DFT results

Calculations on a neutral Ge vacancy (site 2 of 2) in Ge4HfSnO8 (P2/m) (42-atom cell, from the pure elements) with PBEsol (remark: doubtful) yield a formation enthalpy of 1.75 eV. Calculations on GaZnFe4 (C2/m) with HSE06 yield an electronic DOS in a window of about ±0.2 eV centered on the Fermi energy of 0.291 states/eV per atom, a degree of spin polarisation around E_F of -20.78 % and a maximum spin magnetic moment on a single atom of 2.769 μ_B. Calculations on the Cd2ZnBe3Se3Te3(10-10) surface (P31m) (18.3 Å film) with HSE06 yield a conduction band minimum below the vacuum level of 3.32 eV. With r²SCAN+D3(BJ)-ATM, we obtain for the (11-20) surface of SrTa2O6 (P-31m) (10.6 Å film) an E_surf of 1.14 J m-2.